DFT results

With DFT-PBEsol, we obtain for a (1 1 0)-oriented SrScCuSSe2 surface [Cmcm, No. 63] (3.7 Å thick) a surface formation energy of 0.8 J/m².
With DFT-r2SCAN, we obtain for a Sc atom occupying a Zr lattice site (ScZr) (next to 12 Al and 4 Zr) in YZr3Al8 [R3m, No. 160] (site fraction 1/12) a unit-cell edge length a of 5.364 angstrom, a c-axis lattice parameter of 26.33 angstrom, an average bond length at the dopant site (16 nearest neighbors) of 3.170 angstrom and a volume change per atom of 0.110 %.
Calculations on a neutral Sn vacancy (VSn) in ZrSnPtS6 [Cm, No. 8] (supercell of 36 atoms) with DFT-r2SCAN yield a computed largest gap near EF of 0.764 eV and a computed HOMO-LUMO gap of 0.764 eV.
With DFT-r2SCAN, we obtain for Ge substituting for Al (site 3 of 4) in Al2PAs [R3] (1 in 16) a net spin magnetization integrated over the cell of 1 μB and a maximum local spin moment of 0.114 μB.
With DFT-r2SCAN, we obtain for a sheet of WSe2 an IP of 5.3 eV.
With r2SCAN+rVV10, we obtain for a Ca atom occupying a Ta lattice site (CaTa) in TaCo2Al [Fm-3m, No. 225] (site fraction 1/8) a substitution energy E_sub of 2.5 eV.
With r2SCAN+rVV10, we obtain for Ni2AuIn2 [P4/mbm] a formation energy per atom of -0.1 eV atom⁻¹.
With rVV10, we obtain for a neutral Cu interstitial in CuSO3 [C2/m] (30-atom cell) (remark: doubtful) a net spin magnetization integrated over the cell of 0.002 μB and a maximum local spin moment of 0.422 μB.
Calculations on VCu5 [P2/m] with DFT-PBEsol yield a magnetic moment per atom of 0.4 μB/atom.
Calculations on Pt4Ni3Sn [I4/mmm] with DFT-r2SCAN (remark: doubtful) yield a cell volume per atom of 14 A^3/atom.
Calculations on Y6In5Ga [Cmmm, No. 65] with DFT-PBEsol yield a formation energy per atom of -0.6 eV atom⁻¹.
With SevenNet-l3i5 (machine-learned potential), we obtain for a (10-10)-oriented UCoAl surface [P-62m, No. 189] (22.3 Å thick) a surface formation energy of 1.5 J/m².
With r2SCAN+SOC, we obtain for a (1 0 1)-oriented Hf2PdCu2 surface [P4/mbm, No. 127] (12.3 Å thick) an E_vac − EF of 3.7 eV.
With DFT (LDA), we obtain for a (1 0 0)-oriented Tl2HSBr surface [P21/m, No. 11] (12.0 Å thick) (remark: doubtful: it includes the strain energy of another functional's geometry) a surface formation energy of 0.2 J/m².
With GFN1-xTB (tight binding), we obtain for a Cl atom occupying a S lattice site (ClS) (site 1 of 3) in NbW3S3Se5 [P3m1, No. 156] (site fraction 1/9) a DOS within ~0.4 eV of EF of 0.360 states/eV per atom.
Calculations on N substituting for O (2-fold site) in SrBi2TiO6 [R3] (8.33% N) with DFT-r2SCAN yield a c-axis lattice parameter of 15.06 angstrom, an average nearest-neighbor distance at the doped site of 1.983 angstrom and a volume change per atom of -0.222 %.
With PBE0-1/3, we obtain for a neutral O vacancy (VO) in CsK2CoO2 [I4/mmm, No. 139] (supercell of 30 atoms) (remark: doubtful) a computed largest gap near EF of 1.803 eV.
Calculations on a neutral Se vacancy (VSe) in Cd4SeTe3 [P-4m2, No. 115] (supercell of 32 atoms) with DFT-HSE06 yield a computed largest gap near EF of 1.704 eV and a computed HOMO-LUMO gap of 1.704 eV.
Calculations on a thin film exposing the (110) face of SrCa4Mg (film thickness ~8 Å, plane indexed on the ordered lattice, La replacing the outermost Ca atoms) with DFT-PBEsol yield a mean nearest-neighbor separation of 3.462 angstrom, a thickness t measured between outermost atomic centres of 5.818 angstrom and a minimum distance d_min from a substitution site to any atom in the rest of the slab of 3.255 angstrom.
Calculations on Ti substituting for Pt in fluorite-type PtAl2 [Fm-3m] (1 in 8) with DFT-r2SCAN yield a DOS within ~0.4 eV of EF of 0.466 states/eV per atom.
With DFT-r2SCAN, we obtain for Mg6IrZn [I4/mmm, No. 139] a DOS within ~0.4 eV of EF of 0.291 states/eV per atom.
With HISS, we obtain for a (11-20)-oriented BaAgSi surface [P63/mmc, No. 194] (8.7 Å thick) (remark: doubtful: it includes the strain energy of another functional's geometry) a surface formation energy of 0.8 J/m².
With PET-OMAD-S (machine-learned potential), we obtain for RuCuAl4 [P4/nbm, No. 125] a Voigt–Reuss–Hill shear modulus of 26.30 GPa, an aggregate Young's modulus Y (VRH) of 72.04 GPa, an elastic constant C11 of 126.1 GPa, an elastic constant C12 of 115.9 GPa, an elastic constant C13 of 46.19 GPa and an elastic constant C33 of 163.3 GPa.
With r2SCAN+SOC, we obtain for neutral Nb on the Pd site (NbPd) (site 2 of 4) in Hf2NbPd9 [P4/mmm, No. 123] (supercell size: 24 atoms, reference: pure elements) a defect formation energy of 2.0 eV.